DFT results

[MS-PBEl] PbCoS2 (No. 129): density of states N(E) averaged over approximately EF ± 0.2 eV = 0.327 states/eV per atom, spin polarization near the Fermi level = 3.61 %, highest spin moment of any atom = 1.186 Bohr magnetons
[DFT (r2SCAN)] HgZn3S4 (No. 156), -2% biaxial strain in the (0001) plane: relative change in the (0001) interplanar spacing = 1.355 %
[DFT (r2SCAN)] Lu2OS2 (No. 14), at 5 GPa: length of lattice vector a = 7.983 angstrom, cell parameter along the b axis = 6.679 angstrom, c lattice constant = 6.649 angstrom, mass per unit volume = 8.185 g/cm³, avg. NN distance rNN = 2.373 angstrom, shortest Lu nearest-neighbour distance = 2.175 angstrom
[vdW-DF-C09] C2INO (No. 2): CBM effective mass = 2.16 m_0
[DFT (LDA)] Cu2GaAlO4 (No. 164), +1.6% biaxial strain in the (0001) plane: cell volume per atom = 10.4 Å³ per atom
[DFT (PBEsol)] MnRhP (P-62m): isotropic aggregate VS = 3.140 km s⁻¹, θD from elastic constants = 448.7 K
[LAK] In2B3N5 (No. 119) (remark: doubtful): hole conductivity effective mass (directional harmonic mean) = 0.560 m_0
[DFT (LDA)] ZrRhP (No. 62) (remark: doubtful: it includes the strain energy of another functional's geometry): formation energy = -1.41 eV per atom
[DFT (r2SCAN)] Cu4MnSi2S7 (No. 5): highest spin moment of any atom = 4.303 Bohr magnetons
[PET-OMAD-S (machine-learned potential)] In3GaAs3Sb (No. 123): softest optical mode frequency at q = 0 (negative if unstable) = -54.38 cm-1
[HSEsol] MnRu2PdCo2 (No. 99), on the lattice of MnFe2PdCo2: computed energy gap = 0.00 eV
[PBEsol+DMFT] SnFeH (No. 51): largest long-lived d-shell local moment in the paramagnetic state = 0.873 Bohr magnetons, largest instantaneous d-electron local moment = 1.825 Bohr magnetons, ratio of the quasiparticle effective mass to the band mass = 2.623